one Al atom on free-standing graphene with a six-atom hole (one ring) / r2SCAN+rVV10 (remark: not checked against measurements; the atom falls into the opening, which then holds it; leaving the opening costs more) / penetration barrier through the sheet from the landing site 0.00 eV
the gas-phase ion-pair formation e⁻ + CCl2BrI → CCl2I⁺ + Br⁻ + e⁻ / ωB97M-V//ωB97X-D3(BJ) (remark: not checked against measurements) / minimum energy thermochemically required for the reaction at 0 K 6.73 eV
α-alumina [R-3c, no. 167], (N_O–H_i) defect complex, charge +1, C1 symmetry, local vibrational mode: the highest of 2, mainly a stretch of N-H / PBEsol at r2SCAN's lattice / harmonic wavenumber 3127 cm^-1
dehydrated a-SiO2 surface carrying free OH groups (1.4 per nm²) alongside strained, exposed Si atoms, surface Si atom (bonded to 4 O, and to O of the adsorbate; 1.5 Å below the adsorbate-free surface's top heavy atom) beside intact adsorbed SiMe3(OMe), 0.69 nm⁻² coverage / r2SCAN ΔSCF on r2SCAN+rVV10 geometries (remark: its lab check passed, but had no case like this; one small patch, and a learned potential made the glass; the surface is metastable, as it has a lower form) / Si 2p3/2 BE (vs. E_vac of the adsorbate-free surface, one-point calibration to experiment) 109.44 eV / Si 2p3/2 binding energy shift relative to the substrate peak 0.63 eV / Si 2p3/2 BE shift from the substrate line (initial-state part only) 0.88 eV / Si 2p3/2 core-level shift from the substrate line (final-state part only) -0.25 eV
SiGe (F-43m) with B replacing 3.12% of the Si atoms (7.3×10²⁰ cm⁻³), ordered alloy phase, periodic dopants in the neutral charge state, undoped r2SCAN lattice vectors, spin-orbit effects omitted / LAK on r2SCAN geometries (remark: the same calculation in HSE06 missed its lab check) / optical hole mass with EF shifted rigidly in the undoped host bands to give the same hole count 0.334 m_e / unscreened plasmon energy of the undoped host at matched hole density in the rigid-band approximation (RBA) 1.74 eV
As_2O≡Ga• centre near the interface of Al2O3 on Ga-terminated GaAs(001), 0.7 Å deep in GaAs, from interface 1 at its cation-terminated top (001) face bordering Al2O3 / hybrid DFT (HSE06) (remark: one site in one model; a metastable level; this method failed its lab check on Si and SiC; includes rebonding) / position of the vertical +1 → 0 level above the top of the valence band of GaAs 1.75 eV / structural relaxation energy after vertical charging, q = +1 to q = 0 0.60 eV / position of the vertical 0 → +1 level above the top of the valence band of GaAs 0.34 eV / structural relaxation energy after vertical charging, q = 0 to q = +1 0.80 eV / mass-weighted atomic displacement on charge capture or emission, ΔQ (+1/0) 7.1 amu^½ Å
amorphous HfO2 with 6.7 OH per 100 Å² of surface, reaction O-H* + APTES → O-Si(OEt)2(C3H8N)* + EtOH (APTES = (3-aminopropyl)triethoxysilane), 1.19 nm² slab cell, gas phase at 10 Pa / transition-state theory on r2SCAN+rVV10 (remark: this method missed its lab check on sticking probabilities; one patch of a glass that a learned potential made; with estimated vibrations) / log10 of the site-normalized net reaction rate in s⁻¹ at 150 °C, with competing channels neglected 1.3 / log10 of the site-normalized net reaction rate in s⁻¹ at 250 °C, with competing channels neglected 3.3 / log10 of the site-normalized net reaction rate in s⁻¹ at 350 °C, with competing channels neglected 3.4 / log10 of the site-normalized net reaction rate in s⁻¹ at 450 °C, with competing channels neglected 2.3
*SiBrCl2 → *SiCl2 + *Br on t-MoSi2(112) (tetragonal phase, Si-terminated) / rev-vdW-DF2 (remark: not checked against measurements) / reaction energy E_rxn, non-interacting separate adsorbates -0.37 eV
low-density non-crystalline InGaZnO4 (mass density 4.75 g/cm³), O atom (bonded to 2 In and 1 Ga; 2.42 Å from the defect) at interstitial H (charge +1; as a hydroxyl; nearest metals Zn at 2.6 Å, In at 2.6 Å, In at 2.7 Å, Ga at 3.3 Å and Ga at 3.6 Å) / DFT (r2SCAN) (remark: such values missed their lab check; a learned potential made the glass; includes a lasting rearrangement of the glass) / ¹⁷O quadrupole coupling C_Q (eQV_zz/h) 3.82 MHz / asymmetry parameter η of the electric field gradient tensor 0.20
clean Si(001)-2x1, reaction PH3(g) → PH2* + H* (dissociative adsorption; PH2 goes to the Si atom and H to the Sn atom) at the two atoms of one dimer (bare Si and bare Sn), 2.36 nm² supercell / transition-state theory on r2SCAN+rVV10 (remark: this method missed its lab check on barriers) / log10 of the rate in s⁻¹ per unoccupied site for gas-phase reactant at 1 Torr crossing the barrier at 400 °C 4.2 / log10 of the rate in s⁻¹ per unoccupied site for gas-phase reactant at 1 Torr crossing the barrier at 600 °C 3.8 / log10 of the rate in s⁻¹ per unoccupied site for gas-phase reactant at 1 Torr crossing the barrier at 800 °C 3.5 / log10 of the rate in s⁻¹ per unoccupied site for gas-phase reactant at 1 Torr crossing the barrier at 1000 °C 3.4 / log k (base 10, s⁻¹) referenced to the adsorbed state, T = 400 °C 4.8 / log k (base 10, s⁻¹) referenced to the adsorbed state, T = 600 °C 6.6
H-covered Si(001)-2×1, reaction SiH3CH3(g) + H* → SiH2CH3* + H2(g) (exchange with a surface group; the two bonds swap partners) at a surface Ge atom next to Ge, 2.36 nm² cell / transition-state theory on HSE06-D3(BJ)//r2SCAN+rVV10 (remark: not checked against measurements) / log10 of the gas-surface reaction rate per available site (s⁻¹) at a reactant partial pressure of 1 Torr and 400 °C -9.9 / log10 of the gas-surface reaction rate per available site (s⁻¹) at a reactant partial pressure of 1 Torr and 600 °C -6.8 / log10 of the gas-surface reaction rate per available site (s⁻¹) at a reactant partial pressure of 1 Torr and 800 °C -4.8 / log10 of the gas-surface reaction rate per available site (s⁻¹) at a reactant partial pressure of 1 Torr and 1000 °C -3.4 / decadic logarithm of the unimolecular rate constant (s⁻¹) for reaction of the adsorbed complex at 400 °C -2.2 / decadic logarithm of the unimolecular rate constant (s⁻¹) for reaction of the adsorbed complex at 600 °C 1.3
aqueous cleavage of the Si-N bond of Si(NH2)2(OH)-NHSiH3 (a cluster model of silicon nitride) by NH2OH (by its O), extra explicit waters: 3, etchant: 1 M, mechanism: associative / r2SCAN-D4/SMD//B3LYP-D4 (remark: this method missed its lab check) / G_rel of the 4th TS (Si–N bond-breaking step, 25 °C, separated reactants as reference) 29.6 kJ/mol / G_rel of the product complex (25 °C, reference: infinitely separated reactants) -34.0 kJ/mol